| Formula | Space group | Case | Method | Remark | Result |
|---|---|---|---|---|---|
| Dy₃Ga₉Pd₂ | Immm | - | r²SCAN | - | real part of the dielectric function at 633 nm 0.98; imaginary permittivity ε″ at 633 nm 35 |
| MnS₆Ta₂ | P1̄ | - | r2SCAN+rVV10 | - | hole DOS mass mdh 3.4 m_e; VB effective density of states at 300 K 1.6e+20 cm⁻³; separation of the two highest valence bands in the VBM spin channel 0.19 eV |
| F₇GdHf | P2₁ | - | HSE | - | theoretical VBM–CBM gap 9.18 eV |
| BiPd₈Te₂ | C2/m | - | r²SCAN | - | density of states at the Fermi energy 0.41 per eV per atom |
| Cl₂F₂In₂V | C2/m | - | r2SCAN+U+rVV10 | - | effective mass of electrons 0.65 m_e |
| AlGe₂Ru₃Sc₃ | P6̄2m | - | r²SCAN | - | CIE 1976 lightness 76; a* value 3; b* (CIELAB color) 2; CIELAB chroma C* 3 |
| AsAuSe | Pca2₁ | - | r2SCAN+rVV10 | - | enthalpy of formation -0.09 eV per atom |
| C₄CaMn₃O₁₂ | R32 | - | r2SCAN+U | - | crystal density 3.34 g/cc |
| Ga₄La₂Pd₃Si | P4̄m2 | - | r²SCAN | - | interband contribution to ε2 at 0.5 eV 78; interband contribution to ε2 at 0.75 eV 55; interband contribution to ε2 at 1 eV 32; interband contribution to ε2 at 1.25 eV 26; interband contribution to ε2 at 1.5 eV 22; interband contribution to ε2 at 2 eV 17 |
| La₂O₄SeSi | Pbcm | - | r²SCAN | - | Si-site Vzz 2.09 ×10²¹ V/m²; EFG asymmetry parameter η at the Si site 0.12; Se-site Vzz 2.33 ×10²¹ V/m²; EFG asymmetry parameter η at the Se site 0.30 |
| BiMnO4 | I41md | - | r2SCAN+U | - | 3d orbital population per Mn atom (occupied states) 4.9; occupied Mn 3d band center relative to the Fermi level -4.12 eV; 6s orbital population per Bi atom (occupied states) 1.1; occupied Bi 6s band center relative to the Fermi level -10.16 eV; 6p orbital population per Bi atom (occupied states) 1.1; occupied Bi 6p band center relative to the Fermi level -5.49 eV |
| Ba₃MgO₉Pt₂ | P3̄m1 | - | r²SCAN | metallic, and in good metals electrons carry most of the heat | ratio of bulk to shear moduli (K/G) 1.91; compressional wave velocity 5.47 km/s; transverse sound velocity 3.04 km/s; mean sound speed 3.38 km/s; Debye characteristic temperature 425 K; minimum lattice thermal conductivity κ_min 1.1 W/m·K |
| F₈Ge₂W | P1̄ | - | r2SCAN+U+rVV10 | - | ratio of bulk to shear moduli (K/G) 1.63; compressional wave velocity 2.80 km/s; transverse sound velocity 1.62 km/s; mean sound speed 1.80 km/s; Debye characteristic temperature 218 K; minimum lattice thermal conductivity κ_min 0.56 W/m·K |
| B₄MoNbTa₂ | Amm2 | - | r²SCAN | - | atomic volume 11.0 Å³ per atom |
| IrO₆Rh₂ | P4₂/mnm | - | r²SCAN | - | enthalpy of formation -0.98 eV per atom |
| BaNiTe₃Y | C2/m | - | r2SCAN+rVV10 | - | density of states at the Fermi energy 0.26 per eV per atom |
| Li₃Pm₃Se₈Zr | R3̄m | - | r2SCAN+rVV10 | 4f levels left out | hull distance 23 meV atom⁻¹; crystal density 5.23 g/cc |
| AlRhY₂ | P2₁/m | - | r²SCAN | - | bulk resistivity times mean free path along the axis where the product is largest 25.9 ×10⁻¹⁶ Ω m² |
| As₃GeIr₄La₂ | P4̄m2 | Mössbauer signal from 193Ir nuclei | r²SCAN | - | mean isomer shift δ with respect to metallic iridium -0.46 mm/s |
| Rb2Mn(SeO4)2·6H2O | P21/c | - | r2SCAN+U | - | electron DOS mass mde 0.40 m_e; effective density of states for electrons at T = 300 K 6.4e+18 cm⁻³; energy difference from the first conduction band to the next with the same spin 0.58 eV; spin splitting between the conduction band edges 0.06 eV; hole DOS mass mdh 10 m_e; VB effective density of states at 300 K 8.5e+20 cm⁻³ |
| Ca2FeSbO6 | P21/m | - | r2SCAN+U | - | shear modulus of elasticity 88.2 GPa; Young's modulus E 225 GPa; Poisson's ratio ν 0.27; crystal density 5.01 g/cc; inverse volume compressibility 166 GPa; elastic anisotropy index Aᵁ 0.08 |
| CaRuO4 | P-1 | 99Ru Mössbauer spectrum | r²SCAN | - | Ru isomer shift δ (vs. Ru metal) 0.40 mm/s; ruthenium nuclear quadrupole coupling e²Qq 0.76 mm/s; Ru-site Vzz 9.86 ×10²¹ V/m²; EFG asymmetry parameter η at the Ru site 0.84 |
| C₅H₁₁CoNO₇S | P2₁ | - | r2SCAN+rVV10 | - | average net Bader charge per N atom -1.13 e; average net Bader charge per H atom 0.42 e; average net Bader charge per Co atom 1.42 e; average net Bader charge per C atom 0.79 e; average net Bader charge per O atom -1.26 e; average net Bader charge per S atom -0.02 e |
| NiRh3Pt4 | I4/mmm | - | r²SCAN | - | reflectivity for light of wavelength 450 nm 72 %; reflectivity for light of wavelength 550 nm 75 %; reflectivity for light of wavelength 633 nm 77 %; reflectivity for light of wavelength 650 nm 77 % |
| AlF₆Fr₂Na | R3̄m | - | r²SCAN | - | Na-site Vzz -0.22 ×10²¹ V/m²; EFG asymmetry parameter η at the Na site 0.00; abs(CQ) for Na 0.548 MHz; highest Na NQR frequency 0.274 MHz |
| F₄K₂O₂Te | I4/m | - | r²SCAN | - | effective mass of electrons 0.94 m_e |
| Cs₂F₅MgRb | Immm | - | r²SCAN | - | energy separation ΔE to the next valence band 0.00 eV |
| Ba₄CCaCu₂O₉ | Amm2 | - | r2SCAN+U | Its Cu is formally divalent, but has no moment here. Opposed spins weren't tried, and may lie lower and have a far wider gap, so this state and its values may be false | theoretical minimum vertical gap between the valence and conduction bands 1.12 eV |
| SrCaGe4 | Immm | - | r²SCAN | - | reflectivity for light of wavelength 450 nm 48 %; reflectivity for light of wavelength 550 nm 39 %; reflectivity for light of wavelength 633 nm 38 %; reflectivity for light of wavelength 650 nm 38 % |
| Nb₃ReTa₄ | P4/mmm | - | r²SCAN | - | bandwidth of hyperbolic dispersion 0.00 eV; mean imaginary dielectric constant ε₂ due to interband transitions at wavelengths of 800 to 2500 nm 25 |
| C₂NbTa | R3̄m | - | r²SCAN | metallic, and in good metals electrons carry most of the heat | κe (Wiedemann–Franz, 300 K) 30 W/m·K; ratio of bulk to shear moduli (K/G) 1.45; compressional wave velocity 7.51 km/s; transverse sound velocity 4.50 km/s; mean sound speed 4.98 km/s; Debye characteristic temperature 663 K; minimum lattice thermal conductivity κ_min 1.8 W/m·K |
| AlGa₃Pt₄Sr₂ | P4̄m2 | - | r²SCAN | - | theoretical VBM–CBM gap 0.00 eV |